First-principles data

With DFT-r2SCAN, we obtain for ZrTiNSe [P-6m2] a formation enthalpy of -1.59 eV atom⁻¹. Calculations on Sr4BiAs [Cmcm] with DFT (LDA) yield a formation enthalpy of -0.86 eV atom⁻¹.